DFT results

formula, symmetry, system, theory, work function [eV]
SrPtIn6, P4/mmm, "(100) surface, ending in PtIn2 (out of SrPtIn2) over 4 In", r²SCAN, 4.2
LaInO (100) surface, P4/nmm, "top layer LaInO, then LaInO", r²SCAN, 2.4
D022 NbPd3 (112) surface, I4/mmm, "top layer NbPd3, then NbPd3", r²SCAN, 4.8
Sc5Ag4In (001) surface, P4/mmm, "top layer Sc, then Ag, Sc, Ag, Sc and Ag", r²SCAN, 3.4